DFT results

Within r²SCAN, CaScZn2 (P4/mmm, #123) is found to have a resistivity times mean free path along worst axis of 29.0 ×10⁻¹⁶ Ω m².
Mg2Ag12Ga7 (P-3, #147) was studied in r²SCAN, where its resistivity times mean free path along worst axis equals 15.1 ×10⁻¹⁶ Ω m².